Pd2Se3 [Pmmn]; r2SCAN meta-GGA; energy of the top of the occupied d states -1.24 eV